DFT results

DFT (PBEsol) run on Au3CoIn2 (No. 156) finished: crystal density = 13.76 g/cm³, mean NN distance = 2.742 Å, lattice parameter along the a axis = 3.088 Å, cell parameter along the c axis = 12.85 Å, average Co-site bond length (6 nearest neighbors) = 2.624 Å
DFT (r2SCAN) run on MgHg3S2Se2 (R-3m) finished: crystal density = 8.157 g/cm³, mean NN distance = 2.764 Å, lattice parameter along the a axis = 3.917 Å, cell parameter along the c axis = 38.99 Å, average Hg-site bond length (6 nearest neighbors) = 2.827 Å
DFT (r2SCAN) run on InNi12Si3 (No. 123) finished: crystal density = 8.567 g/cm³, mean NN distance = 2.432 Å, lattice parameter along the a axis = 3.528 Å, cell parameter along the c axis = 14.06 Å, average In-site bond length (12 nearest neighbors) = 2.598 Å
DFT (r2SCAN) run on BiLuMg2O6 (No. 146) finished: crystal density = 7.304 g/cm³, mean NN distance = 2.064 Å, lattice parameter along the a axis = 5.373 Å, cell parameter along the c axis = 14.42 Å, average Lu-site bond length (6 nearest neighbors) = 2.231 Å